{"compound": "Mn3Co2Ni7", "space_group": "P2/m", "system": "neutral Ni vacancy (site 2 of 5), 24-atom cell, from the pure elements", "method": "SevenNet-0 (machine-learned potential)", "formation energy E_f [eV]": 1.1}
{"compound": "SnPt2Te6 (tin platinum telluride)", "space_group": "No. 164", "system": "neutral missing Sn atom, 36-atom simulation cell, with respect to the elemental phases", "method": "DFT (PBE)", "formation energy E_f [eV]": 1.4}
{"compound": "C49 ZrSi2", "system": "neutral missing Zr atom, Si-rich environment, 54 atoms per supercell", "method": "DFT (PBEsol)", "formation energy E_f [eV]": 1.4}
{"compound": "Sb2Se3", "system": "neutral missing Sb atom (3-fold site) in a sheet, Se-rich environment, 30 atoms per supercell", "method": "DFT (PBE)", "formation energy E_f [eV]": 1.5}
{"compound": "Cd2HgS2Se", "space_group": "No. 156", "system": "neutral interstitial F, 24-atom simulation cell, with respect to the elemental phases", "method": "DFT (PBE)", "formation energy E_f [eV]": -1.3}
{"compound": "PtPdSi", "space_group": "I-4m2", "system": "neutral Pd vacancy, 24-atom cell, from the pure elements", "method": "DFT (PBEsol)", "formation energy E_f [eV]": 1.7}
{"compound": "ScTaInC (scandium tantalum indium carbide)", "space_group": "No. 187", "system": "neutral interstitial O, 32-atom simulation cell, with respect to the elemental phases", "method": "DFT (PBE)", "remark": "doubtful: it includes the strain energy of another functional's geometry", "formation energy E_f [eV]": -3.3}
{"compound": "intermetallic TiNbRu4Al2", "space_group": "No. 166", "system": "neutral Ti-on-Nb antisite defect, 32-atom simulation cell, with respect to the elemental phases", "method": "r2SCAN+SOC", "remark": "doubtful: it includes the strain energy of another functional's geometry", "formation energy E_f [eV]": -0.3}
{"compound": "MoVTe4", "space_group": "P-6m2", "system": "neutral O interstitial, 24-atom cell, from the pure elements", "method": "rev-vdW-DF2", "formation energy E_f [eV]": -1.7}
{"compound": "InAlN2 (indium aluminum nitride)", "space_group": "No. 156", "system": "neutral In self-interstitial, 36-atom simulation cell, with respect to the elemental phases", "method": "DFT-LDA", "remark": "doubtful: it includes the strain energy of another functional's geometry", "formation energy E_f [eV]": 8.2}
{"compound": "HfZrS2Te2", "space_group": "No. 156", "system": "neutral missing Hf atom, 24-atom simulation cell, with respect to the elemental phases", "method": "DFT-LDA", "remark": "doubtful: it includes the strain energy of another functional's geometry", "formation energy E_f [eV]": 4.8}
{"compound": "intermetallic Ta2V", "space_group": "No. 139", "system": "neutral missing Ta atom, Ta-rich environment, 27 atoms per supercell", "method": "PET-MAD-S 1.6 (machine-learned potential)", "formation energy E_f [eV]": 3.3}